Computed values

Task: estimate the v2-sregTM result for the point defect Ni_Li in a sheet of LiH₂N (8.33% Ni) (remark: doubtful).
Answer: ionization energy 3.77 eV